orthorhombic Ga3CuAsPTe2 [#24] by DFT-HSE06 -> alloy formation enthalpy from the P-4m2 parent compounds CuGa3As2Te2 and CuGa3P2Te2 0.745 meV atom⁻¹
Bi5SbS3Te6, neutral Bi_S (site 2 of 3) in a sheet, 30 atoms per supercell by r²SCAN+D3(BJ)-ATM (remark: doubtful: the moment doesn't fit the electron count, so bands are partly filled on this k-mesh) -> total magnetization of the cell 0.611 μ_B, largest local magnetic moment (spin contribution) 0.105 μ_B
CoNi7Ge4 [Pm], neutral Ge vacancy (site 2 of 4), 24-atom cell, from the pure elements by r²SCAN+rVV10 -> formation energy 2.1 eV
UFe4Al8 [C2/m], neutral Al vacancy (12-fold site), 26-atom cell by mBEEF -> D(E) averaged from about 0.4 eV below to about 0.4 eV above E_F 0.714 states/eV per atom, degree of spin polarisation around E_F -3.24 %, total magnetization of the cell 18.17 μ_B, largest local magnetic moment (spin contribution) 2.108 μ_B
trigonal Bi2ZrHf3P2 [#156] by HISS -> D(E) averaged from about 0.4 eV below to about 0.4 eV above E_F 0.215 states/eV per atom
D03 GaFe3, Ni_Ga, 1 out of 8 by PBEsol+DMFT -> largest paramagnetic-state d-shell local moment at long times 2.384 μ_B, largest equal-time local magnetic moment of any d shell 2.652 μ_B
berndtite (SnS2) [#164], Li_Sn, 1 out of 9 by optB88-vdW (remark: doubtful: the moment doesn't fit the electron count, so bands are partly filled on this k-mesh) -> total magnetization of the cell 0.760 μ_B, largest local magnetic moment (spin contribution) 0.058 μ_B
MnNiCu2 [I-4m2], neutral Cu vacancy (site 2 of 2), 32-atom cell by DFT-r2SCAN -> D(E) averaged from about 0.4 eV below to about 0.4 eV above E_F 0.409 states/eV per atom, degree of spin polarisation around E_F -16.38 %, total magnetization of the cell 35.03 μ_B, largest local magnetic moment (spin contribution) 3.880 μ_B
tetragonal InPd2Ti2(100) surface [#127], 3.7 Å thick by DFT-PBEsol -> D(E) averaged from about 0.2 eV below to about 0.2 eV above E_F 1.610 states/eV per atom
LaGa3Al [I4mm] by PET-OMAD-S (machine-learned potential) (remark: doubtful: it relaxed to a cell whose proportions differ from the given one's by over 8%) -> cell volume per atom 20 Å³/atom
Cu3Sn [P63/mmc] by DFT-HSE06 -> D(E) averaged from about 0.4 eV below to about 0.4 eV above E_F 0.208 states/eV per atom
tetragonal ZnIr3Ru2(110) surface [#123], 3.8 Å thick by PBEsol+DMFT -> largest paramagnetic-state d-shell local moment at long times 0.406 μ_B, largest equal-time local magnetic moment of any d shell 1.652 μ_B, effective mass enhancement 1.195
monoclinic Sn2CaBr6 [#12] by rVV10 (remark: without LO-TO splitting) -> top zone-centre optical mode 209 cm^-1
tetragonal Pd4WV(110) surface [#123], 7.7 Å thick by PET-OMAD-S (machine-learned potential) -> surface energy 2.2 J/m²
rhombohedral CsO3Br(11-20) surface [#160], 16.1 Å thick by HISS+SOC -> calculated E_g (direct) 6.695 eV
hexagonal V3NbTa2N6 [#174], neutral vanadium-on-Ta antisite (site 2 of 2), 36-atom supercell, referenced to the pure elements by PET-MAD-S 1.6 (machine-learned potential) -> formation energy 0.8 eV
tetragonal SnGaAu2La(100) surface [#129], 4.5 Å thick by DFT-PBEsol -> electron work function 3.9 eV
triclinic Al12Co7 [#2], Ge_Al (site 4 of 6), 1 out of 24 by rev-vdW-DF2 -> D(E) averaged from about 0.4 eV below to about 0.4 eV above E_F 0.550 states/eV per atom
hexagonal Ga5Ba5Si [#187], neutral Si_i, 33 atoms per supercell by r²SCAN+SOC -> D(E) averaged from about 0.4 eV below to about 0.4 eV above E_F 0.408 states/eV per atom
tetragonal Cu2Ag3(101) surface [#129], 8.4 Å thick by DFT-r2SCAN -> surface energy 1.3 J/m²
hexagonal InPdTi [#189] by BEEF-vdW -> cell volume per atom 18 Å³/atom
orthorhombic AlNi3Ru2Si4 [#65] by DFT-r2SCAN -> Θ_D (elastic) 466.3 K
vacancy-ordered double perovskite SnRb2Br6 by DFT (LDA) -> calculated band-gap energy 0.8 eV
Nb3Al2 [P4/mbm], (100) surface, 10.4 Å film by AM05 -> D(E) averaged from about 0.2 eV below to about 0.2 eV above E_F 0.775 states/eV per atom